Computed values

Al2PAs (space group I-42d) | r²SCAN | V/N 21.6 A^3/atom
CoNi2Al2 (space group I4/mmm) | MACE-MPA-0 (machine-learned potential) | V/N 11.6 A^3/atom